{"compound": "Nb8CN4", "space_group": "P4/mmm", "system": "O_C, substitution level 1/4", "method": "HSEsol", "density of states within about 0.4 eV of the Fermi energy [states/eV per atom]": 0.473}
{"compound": "CaMg2Rh", "space_group": "Pnma", "system": "neutral Vac_Ca, supercell size: 32 atoms", "method": "DFT-PBEsol", "density of states within about 0.4 eV of the Fermi energy [states/eV per atom]": 0.461}
{"compound": "TiNbV4", "space_group": "F-43m", "system": "Zr substituting for Nb, 1 in 4", "method": "BLYP", "density of states within about 0.4 eV of the Fermi energy [states/eV per atom]": 1.643}
{"compound": "Pd2AsTe", "space_group": "P2_1/c", "system": "Sb_As, substitution level 1/8", "method": "DFT (r2SCAN)", "density of states within about 0.4 eV of the Fermi energy [states/eV per atom]": 0.446}
{"compound": "ScTiSnN", "space_group": "P-3m1", "method": "r2SCAN+SOC", "density of states within about 0.4 eV of the Fermi energy [states/eV per atom]": 0.478}
{"compound": "V4AuAlC2", "space_group": "P-6m2", "method": "DFT-PBEsol", "density of states within about 0.4 eV of the Fermi energy [states/eV per atom]": 0.550}
{"compound": "Cu", "space_group": "C2/m", "system": "Pt substituting for Cu (site 1 of 2), 1 in 27", "method": "BEEF-vdW", "density of states within about 0.4 eV of the Fermi energy [states/eV per atom]": 0.273}
{"compound": "LaPd6Te2", "space_group": "Cm", "system": "neutral Vac_Pd (next to 4 La and 8 Pd), supercell size: 36 atoms", "method": "SOGGA", "density of states within about 0.4 eV of the Fermi energy [states/eV per atom]": 0.519}
{"compound": "Ag2ZnAsSe4", "space_group": "I-4", "method": "DFT (LDA)", "density of states within about 0.4 eV of the Fermi energy [states/eV per atom]": 0.326}
{"compound": "ScTi2Al4", "space_group": "I4/mmm", "system": "Zr_Ti, substitution level 1/8", "method": "r2SCAN+SOC", "density of states within about 0.4 eV of the Fermi energy [states/eV per atom]": 0.821}
{"compound": "MnNi3", "space_group": "P6_3/mmc", "system": "Fe_Mn, substitution level 1/6", "method": "DFT (r2SCAN)", "density of states within about 0.4 eV of the Fermi energy [states/eV per atom]": 0.671, "DOS spin polarization near EF [%]": -47.57, "total magnetization of the cell [Bohr magnetons]": 33.52, "maximum local spin moment [Bohr magnetons]": 3.639}
{"compound": "Ca3Cu2Mn2As4", "space_group": "P-3m1", "method": "DFT-PBEsol", "density of states within about 0.4 eV of the Fermi energy [states/eV per atom]": 0.321, "maximum local spin moment [Bohr magnetons]": 3.408}
{"compound": "Ti2Se3", "space_group": "R-3", "system": "Sn_Ti (site 3 of 3), 25% Sn substitution", "method": "GFN1-xTB (tight binding)", "remark": "doubtful: the average over energy may be far from the value at the Fermi level itself, and can even change the other way", "density of states within about 0.4 eV of the Fermi energy [states/eV per atom]": 2.034}
{"compound": "L12 TiCo3", "space_group": "Pm-3m", "system": "Nb_Ti, substitution level 1/8", "method": "DFT-PBEsol", "density of states within about 0.4 eV of the Fermi energy [states/eV per atom]": 1.334, "DOS spin polarization near EF [%]": -9.66, "total magnetization of the cell [Bohr magnetons]": 3.702, "maximum local spin moment [Bohr magnetons]": 0.212}
{"compound": "MgNiN", "space_group": "P42/mmc", "system": "Mn substituting for Mg, 1 in 8", "method": "DFT (r2SCAN)", "remark": "doubtful", "density of states within about 0.4 eV of the Fermi energy [states/eV per atom]": 0.363, "DOS spin polarization near EF [%]": -56.84, "total magnetization of the cell [Bohr magnetons]": 2.876, "maximum local spin moment [Bohr magnetons]": 3.334}
{"compound": "Hf5Ga6", "space_group": "Cmmm", "system": "neutral Hf vacancy (site 2 of 3), 44-atom cell", "method": "DFT (LDA)", "density of states within about 0.4 eV of the Fermi energy [states/eV per atom]": 0.520}
{"compound": "Ti3Rh2Pt2", "space_group": "C2/m", "method": "DFT-PBEsol", "density of states within about 0.4 eV of the Fermi energy [states/eV per atom]": 0.831}
{"compound": "TaSn2S4Se2", "space_group": "P-3m1", "system": "Al_Sn, substitution level 1/8", "method": "DFT (LDA)", "density of states within about 0.4 eV of the Fermi energy [states/eV per atom]": 0.346}
{"compound": "Ti3Al7", "space_group": "P-1", "method": "hybrid DFT (HSE06)", "density of states within about 0.4 eV of the Fermi energy [states/eV per atom]": 0.349}
{"compound": "CeRu2P2", "space_group": "I4/mmm", "system": "Se_P, substitution level 1/10", "method": "r2SCAN+D3(BJ)-ATM", "density of states within about 0.4 eV of the Fermi energy [states/eV per atom]": 1.129}
{"compound": "Mg3ZrPd4", "space_group": "P4/mmm", "method": "BEEF-vdW", "density of states within about 0.4 eV of the Fermi energy [states/eV per atom]": 0.550}
{"compound": "Sr3ScIn12", "space_group": "P4/mmm", "system": "neutral Vac_In (site 5 of 5), supercell size: 32 atoms", "method": "DFT-PBEsol", "density of states within about 0.4 eV of the Fermi energy [states/eV per atom]": 0.533}
{"compound": "A15 Mo3Al", "space_group": "Pm-3n, #223", "system": "bismuth incorporated on the aluminum sublattice, 1 in 8", "method": "rev-vdW-DF2", "density of states within about 0.4 eV of the Fermi energy [states/eV per atom]": 0.491}
{"compound": "ScHf2TaC4", "space_group": "P2/m", "system": "neutral Vac_Hf (site 1 of 2), supercell size: 32 atoms", "method": "DFT (r2SCAN)", "density of states within about 0.4 eV of the Fermi energy [states/eV per atom]": 0.266}
{"compound": "NbRh3", "space_group": "Pm-3m", "method": "MS1", "density of states within about 0.4 eV of the Fermi energy [states/eV per atom]": 0.496}
{"compound": "V2Pt9Au", "space_group": "P4/mmm", "system": "Co substituting for Pt (site 4 of 4), 1 in 18", "method": "DFT (r2SCAN)", "remark": "doubtful", "density of states within about 0.4 eV of the Fermi energy [states/eV per atom]": 0.809, "DOS spin polarization near EF [%]": -8.20, "total magnetization of the cell [Bohr magnetons]": 2.866, "maximum local spin moment [Bohr magnetons]": 2.173}
{"compound": "TiPt9Cu2", "space_group": "P4/mmm", "system": "neutral Pt vacancy (site 3 of 4), 48-atom cell", "method": "DFT (r2SCAN)", "density of states within about 0.4 eV of the Fermi energy [states/eV per atom]": 0.833}
{"compound": "Nb3Au2", "space_group": "I4/mmm", "system": "Fe substituting for Au, 1 in 10", "method": "DFT (r2SCAN)", "density of states within about 0.4 eV of the Fermi energy [states/eV per atom]": 0.668, "DOS spin polarization near EF [%]": -6.42, "total magnetization of the cell [Bohr magnetons]": 2.506, "maximum local spin moment [Bohr magnetons]": 2.837}
{"compound": "Ta5As2P3", "space_group": "P-6m2", "method": "hybrid DFT (HSE06)", "density of states within about 0.4 eV of the Fermi energy [states/eV per atom]": 0.114}
{"compound": "TaNbMoRh", "space_group": "F-43m", "method": "hybrid DFT (HSE06)", "density of states within about 0.4 eV of the Fermi energy [states/eV per atom]": 0.732}
{"compound": "Pd2Sn4Sb", "space_group": "R-3m", "system": "Ag_Pd, substitution level 1/8", "method": "DFT (r2SCAN)", "density of states within about 0.4 eV of the Fermi energy [states/eV per atom]": 0.434}
{"compound": "WFeIr6", "space_group": "P4/mmm", "system": "neutral Ir_Fe, supercell size: 32 atoms", "method": "DFT-PBEsol", "density of states within about 0.4 eV of the Fermi energy [states/eV per atom]": 0.723, "DOS spin polarization near EF [%]": -1.37, "total magnetization of the cell [Bohr magnetons]": 2.996, "maximum local spin moment [Bohr magnetons]": 2.999}